Computed values

TaMoS4 [R3m], neutral vacant S site (site 2 of 4), 24-atom cell | r2SCAN+D3(BJ) | average outward breathing displacement of the defect's nearest neighbours: 0.162 Å | maximum change in position of a host atom: 0.364 Å
Pb2SSe [I41/amd] | PET-MAD-S 1.6 (machine-learned potential) | ΔEf: -0.69 eV atom⁻¹
orthorhombic LaGaO3, Sr substituting for La, 1 in 8 | HSE06 hybrid DFT | total spin magnetic moment of the cell: 1 μB
TaCrGaC [P-3m1], (11-20) surface, 6.0 Å film | r2SCAN+rVV10 | net spin moment: 0.53 μB/atom
W3MoS2Se6 [P3m1] | rev-vdW-DF2 | theoretical largest energy gap near the Fermi level: 0.536 eV | theoretical gap between the highest occupied and lowest unoccupied levels: 0.536 eV
LaScZnIn [P42/mmc] | HISS | DOS within ~0.4 eV of EF: 0.637 states/eV per atom | modulus of rigidity (Hill average): 27.54 GPa | Young's modulus (Voigt–Reuss–Hill average): 71.44 GPa | elastic constant C11: 116.7 GPa | elastic constant C12: 12.40 GPa | elastic constant C13: 50.01 GPa
Ti5Nb (110) surface [Amm2], 7.8 Å film | r2SCAN+SOC | WF: 3.62 eV
tetradymite-type Bi2Te2Se, Sc substituting for Bi, 1 in 14 | HSE06 hybrid DFT (remark: doubtful: it includes the strain energy of another functional's geometry) | substitution energy E_sub: -3.29 eV
La2Pd4ZnAl3 [C222] | r2SCAN meta-GGA (remark: doubtful: a reported test of magnetic order or of stability may not show what is said of it) | unit-cell parameter a: 6.077 Å | lattice parameter b: 6.447 Å
HfTi3C4 [Cmce] | r2SCAN meta-GGA | DOS within ~0.4 eV of EF: 0.226 states/eV per atom | excess enthalpy over a mechanical mixture of P63/mmc TiC and P63/mmc HfC: 31.26 meV atom⁻¹
CuAsSe2 [Pnma] | r2SCAN+D3(BJ) | hole conductivity effective mass (directional harmonic mean): 0.313 m₀
Ba2MgCu3As4 [P-4m2], neutral vacant Cu site (4-fold site), 30-atom cell | r2SCAN meta-GGA | DOS within ~0.4 eV of EF: 0.316 states/eV per atom
In2F3 [P-1] | HSE06 hybrid DFT | theoretical largest energy gap near the Fermi level: 0.567 eV | theoretical gap between the highest occupied and lowest unoccupied levels: 0.567 eV
Sc2TaBC [C2] | MS-B86bl (remark: doubtful: it includes the strain energy of another functional's geometry) | excess enthalpy over a mechanical mixture of C2/c Sc2TaC2 and C2/c Sc2TaB2: -5.971 meV atom⁻¹
Co3GaAl3 [R-3m], Pb substituting for Ga, 1 in 4 | PET-OMat-S (machine-learned potential) | substitution energy E_sub: 2.29 eV
Ba3Ga4Si2 [C2/m] | PET-OMat-S (machine-learned potential) | lowest q = 0 optical phonon frequency ν_opt (minus sign if imaginary): 31.85 1/cm